Relaxed structures from a DFT study of an O vacancy near the interface of Al2O3 on 4H-SiC(0001)

They can include metastable forms and reference structures, such as a clean host or a free molecule. Learned potentials proposed many of the starting structures, and made any amorphous part.

A reaction's end (Al50C75H5O80Si75, charge +1), relaxed in HSE06:
285
Lattice="11.0974 0 0 -0.4268 11.0892 0 0.2194 0.2714 24.2736" pbc="T T T"
C 8.187 0.795 0.121
C 10.33 3.081 0.234
C 7.32 3.741 0.226
C 4.289 4.437 0.182
C 6.496 6.655 0.237
C 0.445 8.207 0.201
C 5.597 9.626 0.183
C 0.07 0.088 0.287
C 5.181 1.517 0.316
C 3.439 7.512 0.276
C 8.685 8.912 0.263
C 2.598 10.481 0.267
C 2.224 2.336 0.366
C 1.295 5.237 0.37
C 9.467 5.975 0.433
Si 6.492 0.264 0.809
Si 8.613 2.517 0.806
Si 4.747 6.188 0.777
Si 6.902 8.399 0.807
Si 0.467 1.838 0.885
Si 5.612 3.267 0.855
Si 7.739 5.445 0.919
Si 1.71 7.014 0.872
Si 3.929 9.207 0.904
Si 0.884 9.897 0.885
Si 9.011 10.679 0.861
Si 3.497 1.071 0.985
Si 2.641 4.054 1.003
Si 9.922 7.698 0.993
Si 10.713 4.739 1.069
C 6.474 0.293 2.727
C 8.603 2.516 2.733
C 4.74 6.219 2.712
C 6.91 8.433 2.722
C 3.476 1.054 2.829
C 0.495 1.799 2.78
C 5.606 3.264 2.758
C 2.62 4.021 2.85
C 7.736 5.465 2.8
C 1.754 6.963 2.777
C 9.885 7.701 2.847
C 3.895 9.2 2.777
C 0.92 9.919 2.776
C 9.027 10.664 2.758
C 10.72 4.737 2.896
Si 1.759 0.553 3.419
Si 9.872 1.298 3.399
Si 6.894 2.023 3.373
Si 3.915 2.785 3.44
Si 8.998 4.228 3.444
Si 6.02 4.99 3.398
Si 3.05 5.755 3.42
Si 8.163 7.198 3.417
Si 5.189 7.942 3.364
Si 2.191 8.686 3.413
Si 10.303 9.435 3.42
Si 7.32 10.157 3.382
Si 4.347 10.905 3.414
Si 0.914 3.506 3.467
Si 0.064 6.475 3.468
C 1.759 0.549 5.307
C 9.867 1.295 5.3
C 6.882 2.022 5.283
C 3.903 2.772 5.323
C 0.913 3.503 5.341
C 9.006 4.237 5.33
C 6.021 4.988 5.297
C 3.046 5.736 5.314
C 0.058 6.465 5.343
C 8.158 7.201 5.31
C 5.178 7.938 5.275
C 2.19 8.679 5.306
C 10.298 9.43 5.306
C 7.31 10.153 5.282
C 4.328 10.899 5.301
Si 6.46 0.296 5.917
Si 3.47 1.041 5.924
Si 0.478 1.776 5.937
Si 8.577 2.515 5.938
Si 5.613 3.263 5.929
Si 2.622 4.007 5.944
Si 7.727 5.476 5.939
Si 4.752 6.221 5.933
Si 1.766 6.957 5.949
Si 9.866 7.702 5.934
Si 6.877 8.433 5.926
Si 3.902 9.17 5.921
Si 0.908 9.909 5.927
Si 9.012 10.656 5.919
Si 10.719 4.735 5.952
C 6.447 0.289 7.804
C 3.466 1.038 7.808
C 0.476 1.772 7.819
C 8.567 2.514 7.832
C 5.611 3.263 7.821
C 2.617 4 7.831
C 10.715 4.731 7.835
C 7.732 5.476 7.827
C 4.75 6.214 7.828
C 1.76 6.943 7.835
C 9.862 7.699 7.813
C 6.869 8.43 7.819
C 3.894 9.166 7.817
C 0.906 9.897 7.809
C 9.005 10.652 7.805
Si 8.14 0.78 8.441
Si 5.179 1.533 8.428
Si 2.187 2.271 8.436
Si 10.28 2.999 8.443
Si 0.473 8.171 8.449
Si 8.576 8.926 8.442
Si 2.608 10.4 8.433
Si 10.722 11.126 8.427
Si 7.304 3.769 8.486
Si 4.328 4.486 8.458
Si 1.325 5.217 8.467
Si 9.436 5.979 8.457
Si 6.458 6.702 8.471
Si 3.467 7.442 8.456
Si 5.596 9.659 8.466
C 8.118 0.769 10.339
C 5.173 1.535 10.302
C 2.186 2.27 10.339
C 10.263 2.982 10.327
C 9.446 5.992 10.335
C 0.48 8.155 10.345
C 8.569 8.931 10.321
C 2.601 10.405 10.327
C 10.723 11.109 10.31
C 7.304 3.781 10.427
C 4.322 4.473 10.361
C 1.314 5.194 10.379
C 6.46 6.694 10.364
C 3.454 7.435 10.354
C 5.581 9.654 10.385
Si 3.471 1.042 10.898
Si 0.467 1.753 10.886
Si 8.553 2.485 10.905
Si 2.612 3.987 10.948
Si 0.903 9.877 10.931
Si 9.001 10.646 10.907
Si 6.409 0.293 10.988
Si 5.592 3.238 10.988
Si 10.672 4.719 10.969
Si 4.753 6.209 10.956
Si 1.75 6.911 10.957
Si 9.854 7.717 10.957
Si 6.872 8.417 11.005
Si 3.867 9.161 10.952
Si 7.779 5.535 11.067
H 0.481 1.71 12.367
H 4.706 6.184 12.451
O 9.105 10.736 12.545
O 3.572 1.095 12.567
O 8.451 2.363 12.578
O 2.726 3.974 12.628
O 10.523 4.651 12.556
O 1.846 6.865 12.624
O 9.76 7.902 12.611
O 6.919 8.299 12.603
O 3.724 9.275 12.603
O 0.892 9.702 12.586
O 6.225 0.397 12.651
O 5.533 3.079 12.663
O 8.001 5.71 12.706
Al 4.2 10.905 13.469
Al 3.82 2.713 13.623
Al 8.135 7.47 13.554
Al 2.039 8.484 13.625
Al 9.597 1.062 13.721
Al 6.882 2.182 13.685
Al 9.299 4.098 13.692
Al 10.216 9.449 13.664
Al 2.579 5.403 13.884
O 10.314 2.645 14.191
O 10.54 11.16 14.395
O 4.997 1.556 14.602
O 7.657 3.721 14.567
O 8.756 8.931 14.605
O 2.748 10.205 14.575
O 8.064 1.071 14.722
O 2.119 1.782 14.673
O 3.873 4.267 14.73
O 2.93 7.059 14.706
O 0.515 8.735 14.736
Al 1.168 11.118 14.765
O 1.24 4.598 14.914
H 5.123 9.969 14.897
Al 0.755 2.845 14.98
O 9.674 5.177 15.184
O 7.641 6.873 15.245
Al 7.766 5.147 15.642
Al 0.128 5.532 15.919
Al 3.901 9.517 15.952
Al 8.205 8.473 16.203
Al 4.825 1.419 16.336
Al 7.913 0.905 16.436
Al 4.35 4.397 16.405
Al 2.86 7.134 16.462
O 0.745 10.689 16.531
O 0.09 2.355 16.627
O 0.993 6.889 16.615
Al 0.438 8.639 16.558
O 6.117 4.563 16.666
O 4.567 7.938 16.827
O 2.376 8.864 16.772
O 6.428 1.752 16.911
O 7.509 10.309 17.004
O 3.721 11.015 16.956
O 3.998 2.78 17.139
O 9.763 8.546 17.103
O 3.177 5.51 17.255
O 8.517 4.731 17.407
Al 0.415 0.879 17.52
O 8.663 2.227 17.592
Al 7.06 3.322 17.615
Al 10.073 3.442 17.604
O 0.184 4.764 17.586
O 7.341 7.506 17.707
Al 2.097 10.421 17.758
Al 5.647 7.757 18.213
O 1.998 1.038 18.329
Al 8.576 6.374 18.349
Al 1.761 5.209 18.371
Al 3.287 2.176 18.632
O 0.638 9.028 18.578
O 9.871 11.226 18.561
Al 7.153 10.273 18.753
Al 9.96 9.003 18.93
O 5.594 9.454 18.915
O 10.489 2.714 19.238
O 2.245 3.565 19.151
O 6.331 3.513 19.313
O 9.825 7.159 19.317
O 2.776 9.955 19.282
O 4.67 1.207 19.447
Al 9.266 1.344 19.402
O 7.482 0.831 19.515
O 5.378 6.467 19.537
O 8.287 9.312 19.62
O 1.68 6.437 19.669
Al 4.351 10.472 19.668
O 8.129 5.518 19.807
Al 1.813 8.435 19.828
Al 6.478 5.147 20.017
Al 0.912 2.878 20.133
Al 6 2.083 20.393
O 3.378 8.116 20.631
Al 9.459 6.301 20.91
O 1.517 1.399 21.008
O 10.257 9.651 20.989
Al 4.437 6.904 21.107
O 9.677 1.104 21.194
O 0.652 4.21 21.209
Al 1.518 5.825 21.425
Al 8.557 9.193 21.432
O 4.535 10.323 21.427
O 1.402 9.155 21.506
Al 10.794 11.307 21.497
O 4.435 2.592 21.552
O 3.43 5.472 21.603
O -0.053 6.879 21.699
O 8.306 7.408 21.696
O 7.25 2.349 21.761
O 6.45 5.154 21.82
O 5.758 7.885 21.864
O 7.286 10.371 21.94
O 9.254 4.722 22.027
Al 2.999 1.464 22.116
Al 3.053 9.34 22.057
Al 8.298 0.945 22.381
Al 7.679 3.962 22.542
Al 0.017 8.554 22.516
Al 5.777 9.607 22.495
Al 3.962 4.075 22.624
Al 6.921 6.803 22.59
Al 10.838 4.252 22.77
O 2.79 10.983 23.035
O 0.426 0.353 23.147
O 3.548 8.044 23.133
O 9.365 9.156 23.139
O 2.636 2.824 23.181
O 1.227 5.291 23.228
H 5.377 1.784 23.495
H 9.732 6.298 23.619

A reaction's end (Al50C75H5O80Si75, charge +1), relaxed in HSE06:
285
Lattice="11.0974 0 0 -0.4268 11.0892 0 0.2194 0.2714 24.2736" pbc="T T T"
C 8.167 0.789 0.13
C 10.315 3.072 0.228
C 7.303 3.737 0.223
C 4.272 4.428 0.186
C 6.476 6.646 0.234
C 0.429 8.199 0.212
C 5.578 9.618 0.188
C 0.048 0.081 0.292
C 5.164 1.508 0.323
C 3.42 7.504 0.275
C 8.671 8.904 0.253
C 2.579 10.47 0.278
C 2.206 2.328 0.375
C 1.28 5.225 0.372
C 9.45 5.968 0.433
Si 6.475 0.256 0.809
Si 8.596 2.511 0.798
Si 5.597 3.26 0.85
Si 4.729 6.181 0.771
Si 6.886 8.391 0.795
Si 0.449 1.831 0.885
Si 7.721 5.438 0.91
Si 1.694 7.004 0.869
Si 3.911 9.198 0.903
Si 0.865 9.89 0.888
Si 8.991 10.672 0.858
Si 3.48 1.062 0.989
Si 2.625 4.045 1.007
Si 9.905 7.69 0.989
Si 10.696 4.729 1.059
C 6.458 0.286 2.729
C 8.59 2.51 2.73
C 4.725 6.213 2.709
C 6.897 8.427 2.715
C 3.462 1.047 2.833
C 0.481 1.792 2.781
C 5.592 3.257 2.756
C 7.722 5.458 2.795
C 1.739 6.954 2.776
C 9.872 7.694 2.844
C 3.879 9.192 2.778
C 0.904 9.914 2.779
C 9.013 10.656 2.757
C 2.607 4.013 2.854
C 10.707 4.728 2.89
Si 1.745 0.546 3.418
Si 9.859 1.291 3.392
Si 6.882 2.017 3.364
Si 3.903 2.778 3.436
Si 8.986 4.222 3.433
Si 6.007 4.984 3.388
Si 3.036 5.748 3.415
Si 8.151 7.191 3.403
Si 5.175 7.935 3.353
Si 2.175 8.678 3.406
Si 10.289 9.429 3.414
Si 7.306 10.15 3.373
Si 4.333 10.898 3.41
Si 0.9 3.499 3.462
Si 0.05 6.466 3.459
C 1.749 0.543 5.31
C 9.86 1.29 5.295
C 6.873 2.018 5.276
C 3.893 2.766 5.322
C 0.902 3.497 5.34
C 8.997 4.232 5.321
C 6.011 4.983 5.29
C 3.034 5.729 5.31
C 0.047 6.457 5.336
C 8.15 7.195 5.296
C 5.167 7.933 5.265
C 2.174 8.672 5.3
C 10.288 9.425 5.303
C 7.301 10.149 5.275
C 4.316 10.893 5.298
Si 6.45 0.291 5.9
Si 3.461 1.036 5.92
Si 0.47 1.771 5.935
Si 8.571 2.511 5.922
Si 5.605 3.257 5.917
Si 2.611 4 5.936
Si 10.709 4.729 5.944
Si 7.719 5.473 5.92
Si 4.741 6.216 5.918
Si 1.752 6.95 5.939
Si 9.857 7.696 5.92
Si 6.87 8.425 5.9
Si 3.884 9.162 5.904
Si 0.898 9.904 5.923
Si 9.004 10.652 5.908
C 6.439 0.283 7.793
C 3.46 1.035 7.811
C 0.473 1.767 7.824
C 8.565 2.511 7.817
C 5.608 3.258 7.815
C 2.611 3.993 7.827
C 10.708 4.725 7.831
C 7.727 5.478 7.808
C 4.741 6.211 7.812
C 1.747 6.936 7.825
C 9.857 7.697 7.8
C 6.867 8.422 7.788
C 3.873 9.158 7.799
C 0.899 9.893 7.811
C 9.001 10.65 7.797
Si 8.139 0.78 8.416
Si 5.173 1.529 8.411
Si 2.184 2.268 8.442
Si 10.275 2.992 8.439
Si 4.322 4.484 8.44
Si 9.431 5.98 8.441
Si 6.45 6.702 8.442
Si 3.451 7.432 8.438
Si 0.464 8.166 8.444
Si 8.571 8.923 8.42
Si 5.581 9.635 8.408
Si 2.599 10.399 8.432
Si 10.716 11.122 8.428
Si 7.309 3.771 8.459
Si 1.321 5.212 8.459
C 8.109 0.772 10.322
C 5.178 1.533 10.312
C 10.256 2.974 10.326
C 4.327 4.471 10.343
C 9.445 6 10.315
C 6.45 6.706 10.333
C 3.436 7.419 10.337
C 0.471 8.152 10.342
C 8.562 8.933 10.299
C 5.556 9.618 10.306
C 2.595 10.411 10.34
C 10.718 11.108 10.316
C 2.192 2.27 10.359
C 7.32 3.799 10.385
C 1.317 5.187 10.369
Si 6.397 0.242 10.833
Si 3.474 1.048 10.926
Si 0.464 1.752 10.902
Si 8.54 2.498 10.914
Si 5.629 3.261 10.93
Si 10.67 4.72 10.937
Si 4.751 6.211 10.936
Si 3.843 9.136 10.919
Si 0.892 9.868 10.945
Si 8.993 10.648 10.896
Si 2.621 3.992 10.952
Si 7.772 5.562 11.033
Si 1.734 6.904 10.963
Si 9.845 7.722 10.957
Si 6.865 8.42 10.954
H 0.491 1.706 12.378
H 4.724 6.198 12.429
O 10.546 4.683 12.521
O 9.028 10.75 12.532
O 3.67 1.128 12.606
O 8.404 2.403 12.576
O 5.631 3.152 12.608
O 2.791 4.005 12.637
O 7.932 5.818 12.649
O 1.813 6.857 12.628
O 9.723 7.933 12.609
O 6.887 8.443 12.577
O 3.689 9.216 12.578
O 0.88 9.679 12.591
O 5.755 11.111 12.58
H 6.327 10.345 12.836
Al 4.03 10.782 13.446
Al 8.076 7.494 13.544
Al 4.027 2.922 13.577
Al 9.525 1.063 13.747
Al 9.424 4.141 13.727
Al 1.978 8.453 13.669
Al 10.151 9.46 13.687
Al 6.941 2.477 13.833
Al 2.554 5.419 13.941
O 10.315 2.626 14.154
O 10.451 11.142 14.393
O 7.881 1.027 14.588
O 5.155 1.944 14.634
O 7.786 3.851 14.597
O 8.675 8.953 14.608
O 2.733 10.171 14.601
O 3.949 4.4 14.738
O 2.865 7.085 14.719
O 2.022 1.671 14.843
O 0.482 8.83 14.786
Al 1.054 11.047 14.891
O 1.269 4.551 14.961
Al 0.71 2.799 15.066
O 9.8 5.278 15.076
O 7.628 6.87 15.231
Al 7.977 5.21 15.751
Al 6.589 11.174 15.798
Al 0.175 5.513 16.005
Al 3.915 9.656 16.085
Al 8.155 8.427 16.231
Al 4.743 1.441 16.272
Al 4.45 4.436 16.436
Al 2.854 7.203 16.484
O 10.975 2.414 16.643
O 0.991 6.93 16.621
Al 0.384 8.651 16.629
O 0.581 10.714 16.633
O 6.243 4.407 16.757
O 4.548 8.004 16.837
O 2.345 8.93 16.823
O 6.403 1.442 16.903
O 7.377 10.053 16.905
O 3.485 11.166 17.004
O 4.043 2.821 17.15
O 9.711 8.488 17.152
O 8.904 5.102 17.329
O 3.255 5.566 17.267
Al 0.247 0.987 17.612
Al 6.87 2.992 17.722
O 0.368 4.732 17.651
O 7.301 7.471 17.714
Al 10.06 3.595 17.767
Al 1.943 10.47 17.843
O 8.551 2.665 18.112
Al 5.641 7.796 18.226
O 1.874 1.12 18.385
Al 1.901 5.19 18.438
Al 8.651 6.514 18.377
Al 3.295 2.141 18.605
O 0.596 9.076 18.609
O 9.672 11.234 18.561
Al 7.133 10.332 18.695
O 5.553 9.502 18.894
Al 9.91 9.105 18.991
O 10.673 2.602 19.218
O 2.39 3.578 19.226
O 2.711 10.01 19.335
Al 9.159 1.472 19.411
O 6.169 3.488 19.372
O 9.831 7.268 19.434
O 7.385 0.833 19.549
O 4.617 1.202 19.484
O 5.367 6.479 19.532
O 8.195 9.318 19.619
O 1.705 6.454 19.696
Al 4.316 10.478 19.692
O 8.141 5.537 19.771
Al 1.794 8.439 19.839
Al 6.484 5.143 19.966
Al 1.026 2.852 20.136
Al 5.923 2.072 20.467
O 3.393 8.151 20.611
Al 9.435 6.309 20.936
O 10.212 9.716 20.959
O 1.525 1.379 21.059
Al 4.425 6.907 21.082
O 9.623 1.181 21.21
O 0.67 4.195 21.197
Al 1.504 5.825 21.441
Al 8.522 9.2 21.418
Al 11.156 0.277 21.503
O 1.373 9.098 21.521
O 4.512 10.34 21.453
O 4.42 2.565 21.614
O 3.421 5.483 21.616
O 11.026 6.854 21.745
O 8.281 7.413 21.719
O 7.208 2.352 21.797
O 6.452 5.16 21.795
O 5.731 7.89 21.87
O 9.246 4.708 22.023
O 7.271 10.373 21.972
Al 2.992 1.446 22.144
Al 3.029 9.335 22.055
Al 8.261 0.955 22.388
Al 7.66 3.968 22.532
Al -0.003 8.538 22.536
Al 5.758 9.608 22.497
Al 3.936 4.072 22.629
Al 6.89 6.797 22.581
Al 10.835 4.223 22.746
O 3.522 8.045 23.136
O 9.362 9.15 23.13
O 2.756 10.963 23.053
O 0.384 0.337 23.154
O 2.61 2.817 23.196
O 1.226 5.261 23.233
H 5.359 1.775 23.503
H 9.72 6.286 23.619
